Calculated properties

With HSE06, we obtain for MgYAu2 [P4/mmm] an average DOS within approximately ±0.2 eV of the Fermi level of 0.436 states/eV per atom, an average Fermi velocity of 7.135 10⁵ m/s, a G_VRH of 30.90 GPa, a polycrystalline Young's modulus (Hill) of 82.03 GPa, a relative total energy (P63/mmc phase taken as zero) of 73.23 meV per atom and a polycrystalline Poisson's ratio ν (Hill average) of 0.328.
With WC, we obtain for VMnFeAl [F-43m] an average DOS within approximately ±0.2 eV of the Fermi level of 0.719 states/eV per atom, an average Fermi velocity of 2.106 10⁵ m/s, a spin polarization around the Fermi energy of -80.24 % and a largest atomic spin magnetic moment of 0.784 Bohr magnetons.
With PBEsol, we obtain for MgLuCu2 [Amm2] an average DOS within approximately ±0.2 eV of the Fermi level of 0.579 states/eV per atom, an average Fermi velocity of 4.867 10⁵ m/s, a G_VRH of 30.12 GPa, a polycrystalline Young's modulus (Hill) of 79.63 GPa, a relative total energy (Fm-3m phase taken as zero) of 23.47 meV per atom and a polycrystalline Poisson's ratio ν (Hill average) of 0.322.
With PBEsol, we obtain for RePd5 [Cmmm] (under biaxial strain of -2.4% in the (001) plane) an average DOS within approximately ±0.2 eV of the Fermi level of 0.958 states/eV per atom, an elastic strain energy of 17.73 meV per atom and a direction-averaged in-plane stress σ_ip (positive for tension) of -8.341 GPa.
Calculations on Sc3FeGa3Ge2 [P-62m] (+2% equibiaxial strain in (10-10), other strain components zero) with PBEsol yield an average DOS within approximately ±0.2 eV of the Fermi level of 0.361 states/eV per atom, an elastic strain energy of 9.980 meV per atom and a direction-averaged in-plane stress σ_ip (positive for tension) of 4.673 GPa.
With LAK, we obtain for CoV [Pm-3m] an average DOS within approximately ±0.2 eV of the Fermi level of 0.348 states/eV per atom, an average Fermi velocity of 2.641 10⁵ m/s, a spin polarization around the Fermi energy of 75.85 % and a largest atomic spin magnetic moment of 1.774 Bohr magnetons.
Calculations on Lu3Al7 [Cmmm] with PBEsol yield an average DOS within approximately ±0.2 eV of the Fermi level of 0.583 states/eV per atom.
With rSCAN, we obtain for Zr2S3 [C2/m] (uniaxial strain ε = -2.25% along [100]) an average DOS within approximately ±0.2 eV of the Fermi level of 0.450 states/eV per atom.
With OFR2, we obtain for LaTiAgN [Cmcm] (constrained to the LaZrAgN lattice) an average DOS within approximately ±0.2 eV of the Fermi level of 0.813 states/eV per atom.
With LDA, we obtain for Ti5ZnTl2 [I4/mmm] an average DOS within approximately ±0.2 eV of the Fermi level of 1.114 states/eV per atom.
Calculations on UFe2Ge2 [I4/mmm] (+1% uniaxial strain along [001]) with PBEsol (remark: doubtful) yield an average DOS within approximately ±0.2 eV of the Fermi level of 1.352 states/eV per atom.
With r2SCAN, we obtain for BaMg2AgSi [I4mm] (+3% biaxial strain in the (001) plane, other dimensions held) (remark: doubtful: the average over energy may be far from the value at the Fermi level itself, and can even change the other way) an average DOS within approximately ±0.2 eV of the Fermi level of 0.431 states/eV per atom.